Task: estimate the RPBE//rev-vdW-DF2 result for the Si2H6* + Br* -> SiH3SiH2* + HBr* step on the Si-terminated C54-TiSi2(111) slab (remark: not checked against measurements).
Answer: reaction energy (each species adsorbed separately) 0.65 eV